Calculations on a surface Pd atom (bonded to 9 Pd, and to I of the adsorbate; level with the adsorbate-free surface's top heavy atom; one of 6 alike) beside reacted SiH2I2 (split into SiH (on Pd), H (on Pd) and 2 × I (on Pd)) on adsorbate-free Pd (111) facet (surface concentration Γ = 0.95 nm⁻²) with PBEsol ΔSCF on r²SCAN+rVV10 geometries (remark: its lab check passed, but had no case like this; other products may be lower) yield a Pd 3d5/2 core-level binding energy relative to EF (calibrated against one experimental peak) of 335.08 eV and a ΔEB(Pd 3d5/2) relative to the substrate line of -0.01 eV.